First-principles data

the product complex of the gas-phase silylation TiF4 + SiHCl3 → Ti(SiCl3)F3 + HF, singlet by ωB97X-D3(BJ) -> entropy at 298 K and 1 bar relative to the separated reactants -136.0 J/(mol K), total Hirshfeld charge on the first reactant's atoms -0.15 e
one Ne atom on free-standing monolayer h-BN with a six-atom hole (one ring) whose 6 rim atoms each carry one H by r²SCAN+rVV10 -> zero-point correction to the energy relative to the free gas (at the transition state for passing through) 0.029 eV
reaction Co(EtCp)2(g) + 3 AlH(CH3)2(g) → CoAl(s) + 2 Al(CH3)3(g) + 7/2 CH2CHCCH(g) + 7/2 H2(g) by RPBE//rev-vdW-DF2 (remark: this method missed its lab check, putting depositions too far uphill) -> electronic reaction energy 6.01 eV, reaction free energy with each gas at 1 bar (200 °C) 1.65 eV, reaction free energy with each gas at 1 bar (300 °C) 0.88 eV, reaction free energy with each gas at 1 bar (400 °C) 0.10 eV
amorphous Al2O3 with 7.2 OH per nm², Si2H6 adsorbed, 1.11 nm² cell by r²SCAN+rVV10 (remark: includes a surface proton's move; one patch of a glass that a learned potential made; the slab has a lower form) -> change in the cell's dipole moment on adsorption (positive if its positive end points outward) -0.04 e Å, zero-point correction to the adsorption energy 0.07 eV, harmonic entropy of adsorption (250 °C, 1 bar) -148 J/(mol K)
gas-phase dissociation Hf(OtBu)4⁻ → Hf(OtBu)3⁻ + OtBu by ωB97M-V//ωB97X-D3(BJ) (remark: not checked against measurements; the ion is at best metastable) -> dissociation energy at 0 K 4.31 eV
clean tungsten (110) surface, reaction MoCl5 → MoCl4* + Cl* at a full inhibitor layer of C6H6 (bound by C6H6 → C6H5* + ½ H2; 2.7 per nm²), less one molecule per cell,, 1.48 nm² supercell by optB88-vdW//r²SCAN+rVV10 (remark: not checked against measurements; from a constrained structure, not a true saddle) -> transition-state energy (relative to the separated reactants) -5.21 eV, activation barrier (from the adsorbed state) 0.13 eV, shift of the transition-state energy by the inhibitor (inhibited less uninhibited surface, each at its best site) 0.78 eV
alpha-quartz SiO2 [No. 154], carbon-for-silicon substitution adjacent to an oxygen self-interstitial (C_Si–O_i), charge +1, spin 1/2, about C1 symmetry, nucleus: Si with 4 O at 1.61 Å, 3.2 Å from the atom with the most spin by hybrid DFT (HSE06) (remark: the isotropic part lacks core polarization) -> principal ²⁹Si hyperfine value (smallest in size) -0.36 MHz, principal ²⁹Si hyperfine value (middle in size) 0.65 MHz, principal ²⁹Si hyperfine value (largest in size) 0.78 MHz
the reaction AlHI2* → AlI2* + H* on Al-terminated θ-CuAl2(001) by rev-vdW-DF2 (remark: this method missed its lab check) -> activation barrier from the adsorbed reactant 0.50 eV, energy of the transition state relative to the gas-phase reactant -1.53 eV
ZnInGaO4 [R3m], Hf on Ga's site, ordered model, charge +1, no free-carrier scattering, 1e20 defects/cm³, averaged over directions by PBEsol (partly with r²SCAN force constants) + T-matrix and Boltzmann transport (remark: the same calculation in r2SCAN missed its lab check on dopants that give free carriers; the defect's scattering is probably a little low; the real, disordered material conducts heat much less well) -> lattice thermal conductivity at 200 K 31.9 W/(m K), lattice thermal conductivity at 400 K 14.4 W/(m K), lattice thermal conductivity at 600 K 9.26 W/(m K)
Tl11Cd2Cs5 [No. 38], DFT-r2SCAN optimised structure, a_0 < c_0 < b_0 by PBEsol + Boltzmann transport with a constant mean free path (remark: the same calculation in r2SCAN missed its lab check; so anisotropic that a polycrystal's value can lie far from the mean) -> ordinary weak-field Hall coefficient at 295 K (negative if electron-like) (field along a) 44.4 ×10⁻¹⁰ m³/C, ordinary weak-field Hall coefficient at 295 K (negative if electron-like) (field along b) 36.7 ×10⁻¹⁰ m³/C, ordinary weak-field Hall coefficient at 295 K (negative if electron-like) (field along c) 24.4 ×10⁻¹⁰ m³/C, ordinary weak-field Hall coefficient at 295 K (negative if electron-like) (averaged over directions) 35.2 ×10⁻¹⁰ m³/C
O-deficient site (V_O) with 2 F added, close to the a-Al2O3/a-InGaZn4O7 interface, within non-crystalline Al2O3, 0.4 Å from interface no. 2 by HISS (remark: one site in one model; not checked against measurements) -> binding energy (positive if bound) relative to 2 free F atoms (charge 0 before and after) 10.92 eV
an isolated pair of neutral Cr and Tl atoms, lowest electronic state found, head-on collision, by centre-of-mass energy by scalar-relativistic CCSD(T) (remark: not checked against measurements; lacks spin-orbit coupling, which matters here) -> distance of closest approach (at 1 eV) 2.130 Å, distance of closest approach (at 3 eV) 1.982 Å, distance of closest approach (at 10 eV) 1.726 Å, distance of closest approach (at 100 eV) 1.149 Å
HCl-covered GaN(10-10) (4.1 HCl/nm², initially bare), 0.99 nm² surface cell by r²SCAN+rVV10 -> number of broken back bonds in the cell 0.0
transfer of SiH from adsorbed cyclo[CH(SiH)CHCHCHCH] to the Ni-terminated (100) face of δ-Ni2Si (axis order b < a < c) to leave adsorbed Cp by rev-vdW-DF2 (remark: not checked against measurements) -> reaction energy (each species adsorbed separately) 0.18 eV
Al(CH3)* → Al* + CH3* on Mo(111) by harmonic transition-state theory on optB88-vdW//rev-vdW-DF2 (remark: the same calculation in rev-vdW-DF2 missed its lab check on barriers) -> log10 of the forward rate constant in s⁻¹ (200 °C) 11.2, log10 of the forward rate constant in s⁻¹ (300 °C) 11.6, log10 of the forward rate constant in s⁻¹ (400 °C) 11.9, log10 of the backward rate constant in s⁻¹ (300 °C, per site at unit coverages) 10.1
clean ruthenium (0001) surface, bis(diethylamino)silane adsorbed on a full inhibitor layer of (dimethylamino)trimethylsilane (bound by SiMe3(NMe2) → SiC5H14N* + ½ H2; 1.9 per nm²), 1.57 nm² supercell by r²SCAN+rVV10 (remark: not checked against measurements; it binds more strongly between the inhibitors) -> molecular adsorption energy (negative if bound) -0.54 eV
CH3CH2CH2C adsorbed on Si-terminated ZrSi2(021) (axes c < a < b) by rev-vdW-DF2 -> net Bader charge on the adsorbate -1.70 e, work function change on adsorption (one adsorbate per 0.92 nm²) -0.47 eV, highest harmonic wavenumber of the adsorbate 3010 cm-1
the gas-phase dissociative electron attachment e⁻ + YH(OEt)2 → Y(OEt)2 + H⁻ by B2GP-PLYP-D3(BJ)//ωB97X-D3(BJ) (remark: not checked against measurements) -> thermochemical threshold energy at 0 K 2.28 eV
product complex of the gas-phase reaction MoH2Cp2 + Si(NH2)4 → MoH(NH2)Cp2 + SiH(NH2)3, singlet; second reactant: a molecular model of an amino group; surface modeled: silicon nitride by ωB97X-D3(BJ) -> Si-H distance (bond that the reaction forms) 1.49 Å, Si-H Mayer bond order (bond that the reaction forms) 0.93
hydroxylated wurtzite ZnO(10-10) surface with 3.0 terminal OH, 3.0 bridging OH and 3.0 adsorbed H2O per nm², band of the symmetric O-H stretch of hydrogen-bonded OH2 bonded to Zn (4 modes per cell), cell area 1.3 nm² by r²SCAN+rVV10 (remark: such values missed their lab check in r2SCAN+rVV10; rough for a hydrogen-bonded group) -> anharmonic wavenumber (Morse estimate) 2721 cm-1
Cl-covered Si0.5Ge0.5(100) surface (2×1, 1 Cl on each dimer atom), etch step (*Ge)(*Si)(*SiCl)GeCl + HCl(g) → (*Ge)(*SiCl)GeCl2 + *SiH (HCl breaking the Ge-Si back bond), at the Ge that starts bonded to Cl at 2.16, Si at 2.41, Si at 2.47 and Ge at 2.44 Å, whose 2.41 Å bond breaks, 1.22 nm² cell by r²SCAN+rVV10 (remark: one random arrangement of the alloy; other bonds change too; the product probably lies well above its usual form) -> zero-point correction to the reaction energy (from the separated reactants to the product) 0.07 eV
gaseous Si(nBu)Cl3, name: butyltrichlorosilane by r²SCAN-D4//ωB97X-D3(BJ) (remark: this method's mean absolute error is over its lab check's limit) -> adiabatic electron affinity 0.47 eV
amorphous-phase Si2N2O, reaction Si-N + NH3 → Si-NH2 + H-N of one molecule with one Si-N bond, mean value for 3 representative bonds by PBE0-D3(BJ) on r²SCAN+rVV10 geometries (remark: the same calculation in r2SCAN+rVV10 missed its lab check on reaction energies; a learned potential made the glass; at some sites the attacked bond doesn't fully break) -> reaction energy (from the free gas and the empty glass, negative if favourable) 1.49 eV
OH* on Pt(111), surface cell area 1.29 nm² by r²SCAN+rVV10//rev-vdW-DF2 -> mean formation energy per adsorbate (0.8 per nm², against H2O(g) and H2(g)) 0.51 eV, mean formation energy per adsorbate (2.3 per nm², against H2O(g) and H2(g)) 0.37 eV, mean formation energy per adsorbate (9.3 per nm², against H2O(g) and H2(g)) 0.35 eV, mean formation energy per adsorbate (11.7 per nm², against H2O(g) and H2(g)) 0.38 eV, mean formation energy per adsorbate (14.8 per nm², against H2O(g) and H2(g)) 0.41 eV, mean formation energy per adsorbate (16.3 per nm², against H2O(g) and H2(g)) 0.58 eV
Al(CH3)2Cl* → Al(CH3)Cl* + CH3* reaction on aluminum-terminated γ-TiAl(110) by r²SCAN+rVV10//rev-vdW-DF2 (remark: the same calculation in rev-vdW-DF2 missed its lab check; the slab's lower magnetic state isn't used) -> activation barrier from the adsorbed reactant 0.11 eV, energy of the transition state relative to the gas-phase reactant -1.37 eV
Ba3Ge5 [Cmcm], r2SCAN structure, axes b < a < c by r²SCAN with spin–orbit coupling + Boltzmann transport with a constant relaxation time (remark: the same calculation in r2SCAN missed its lab check on Hall coefficients for a constant mean free path; a component's sign depends on the scattering that is assumed) -> ordinary weak-field Hall coefficient at 295 K (negative if electron-like) (field along a) 10.5 ×10⁻¹⁰ m³/C, ordinary weak-field Hall coefficient at 295 K (negative if electron-like) (field along b) 8.43 ×10⁻¹⁰ m³/C, ordinary weak-field Hall coefficient at 295 K (negative if electron-like) (field along c) 0.660 ×10⁻¹⁰ m³/C, ordinary weak-field Hall coefficient at 295 K (negative if electron-like) (averaged over directions) 6.52 ×10⁻¹⁰ m³/C
gas-phase fragmentation of H2NCH2CH2NH2 into two identical CH2NH2 units, parent molecule: ethylenediamine by B2GP-PLYP-D3(BJ)//ωB97X-D3(BJ) (remark: not checked against measurements) -> bond dissociation energy at 0 K 3.07 eV
monoclinic HfO2 [No. 14], fluorine-for-oxygen substitution adjacent to interstitial fluorine (F_O–F_i), charge -1, spin 1/2, on the O site with 3 Hf at a mean 2.08 Å, about C1 symmetry, nucleus: F with 3 Hf at 2.18 to 2.30 Å, 1 F at 2.23 Å and 1 O at 2.39 Å, part of the defect, 2.3 Å from the atom with the most spin by r²SCAN on HSE06 geometries -> net spin on the atom (in its Voronoi cell) 0.007 electrons
4H-SiC [P63mc], Sb migration by the vacancy mechanism, path: the lowest for long-range travel, on Si's site, paired with a vacancy of Si, charge -2 by hybrid DFT (HSE06) (remark: a rival form or path lies close; the supercell may bias an open shell's anisotropy; not checked against measurements) -> slope of the migration barrier with tensile biaxial strain in the (001) plane 85 meV/%, slope of the migration barrier with tensile strain under uniaxial stress along [100] (minimum over orientations) -47 meV/%, slope of the migration barrier with tensile strain under uniaxial stress along [100] (maximum over orientations) 195 meV/%
tetragonal HfO2:Ti (P42/nmc, Ti at 6.25% of cations), +1% biaxial strain relative to the polar phase's (111) plane, lowest-energy orientation for this phase, one Hf30Ti2O64 SQS cell by HSE06 on r²SCAN+rVV10 geometries (remark: not checked against measurements; the tetragonal cell is distorted, and is tetragonal only on average) -> highest filled level relative to the polar Pca21 film's (aligned at the anions) -0.14 eV, lowest empty level relative to the polar Pca21 film's (aligned at the anions) 0.30 eV
O-site F in amorphous In-Ga mixed oxide ([In]:[Ga] = 1:1), O site, d(Ga–O) = 1.85, 1.88, 2.04 Å in the defect-free cell, E_F = E_CBM, chemical potentials from ½F2 and ½O2 by HSE06 (relaxed in HSE06) (remark: a learned potential made the glass; not checked against measurements; one site in one model; includes a lasting rearrangement of the glass) -> formation energy (charge +1) -0.69 eV
Sn2GaNb5 [No. 140], r²SCAN geometry by hybrid DFT (HSE06) -> mean Fermi velocity 4.44 ×10⁵ m/s